First-principles data

| Compound | Symmetry | Method | Result |
|---|---|---|---|
| NaMn2CuP2 | P4/nmm | r2SCAN | spin polarisation of the current along its most favourable direction 0.0 %; maximum altermagnetic spin splitting 0.00 eV; average altermagnetic spin splitting 0.000 eV; energy of the lowest non-altermagnetic order relative to the lowest altermagnetic order -1.1 meV per magnetic atom |
| orthorhombic MnCu2GeS4 | Pmn21 | r2SCAN | spin polarisation of the current along its most favourable direction 0.0 %; maximum altermagnetic spin splitting 0.00 eV; average altermagnetic spin splitting 0.000 eV; energy of the lowest non-altermagnetic order relative to the lowest altermagnetic order -5.6 meV per magnetic atom |
| NaCuFeF6 | Pc | r2SCAN+U | spin polarisation of the current along its most favourable direction 0.0 %; maximum altermagnetic spin splitting 0.00 eV; average altermagnetic spin splitting 0.000 eV; energy of the lowest non-altermagnetic order relative to the lowest altermagnetic order -1.8 meV per magnetic atom |
| LaMn2GeN | Cmcm | r2SCAN | spin polarisation of the current along its most favourable direction 0.0 %; maximum altermagnetic spin splitting 0.00 eV; average altermagnetic spin splitting 0.000 eV; energy of the lowest non-altermagnetic order relative to the lowest altermagnetic order -202.7 meV per magnetic atom |
| cubic VHfF6 | Fm-3m | r2SCAN+U | spin polarisation of the current along its most favourable direction 0.0 %; maximum altermagnetic spin splitting 0.00 eV; average altermagnetic spin splitting 0.000 eV |
| KV2H7 | Amm2 | r2SCAN | spin polarisation of the current along its most favourable direction 0.0 %; maximum altermagnetic spin splitting 0.00 eV; average altermagnetic spin splitting 0.000 eV; energy of the lowest non-altermagnetic order relative to the lowest altermagnetic order -1.4 meV per magnetic atom |
| YFe | I41/amd | r2SCAN | spin polarisation of the current along its most favourable direction 2 %; maximum altermagnetic spin splitting 0.60 eV; average altermagnetic spin splitting 0.072 eV; energy of the lowest non-altermagnetic order relative to the lowest altermagnetic order 46.6 meV per magnetic atom |
| cubic Mn2CsF6 | Fd-3m | r2SCAN | spin polarisation of the current along its most favourable direction 0.0 %; maximum altermagnetic spin splitting 0.00 eV; average altermagnetic spin splitting 0.000 eV; energy of the lowest non-altermagnetic order relative to the lowest altermagnetic order -104.1 meV per magnetic atom |
| orthorhombic NiMnO3H | Cmc21 | r2SCAN+U | spin polarisation of the current along its most favourable direction 0.0 %; maximum altermagnetic spin splitting 0.00 eV; average altermagnetic spin splitting 0.000 eV; energy of the lowest non-altermagnetic order relative to the lowest altermagnetic order -13.8 meV per magnetic atom |
| tetragonal FeMnF6 | P-421m | r2SCAN+U | spin polarisation of the current along its most favourable direction 0.0 %; maximum altermagnetic spin splitting 0.00 eV; average altermagnetic spin splitting 0.000 eV; energy of the lowest non-altermagnetic order relative to the lowest altermagnetic order -20.0 meV per magnetic atom |
| K2FeF5 | C2/m | r2SCAN+U | spin polarisation of the current along its most favourable direction 0.0 %; maximum altermagnetic spin splitting 0.00 eV; average altermagnetic spin splitting 0.000 eV |
| LiNi2AlO4 | Cmmm | r2SCAN+U | spin polarisation of the current along its most favourable direction 0.0 %; maximum altermagnetic spin splitting 0.00 eV; average altermagnetic spin splitting 0.000 eV; energy of the lowest non-altermagnetic order relative to the lowest altermagnetic order -0.9 meV per magnetic atom |